DFT results

compound & case & functional & electron affinity (EA) [eV] \\
\hline
GaS & 2D sheet & HSE06@PBE & 3.51 \\